When ZnRhIrSi in F4̄3m is calculated with vdW-DF-C09, the formation energy from the elements is -0.58 eV atom⁻¹. When Au₅Sr in F4̄3m is calculated with mBEEF, the formation energy from the elements is -0.50 eV atom⁻¹.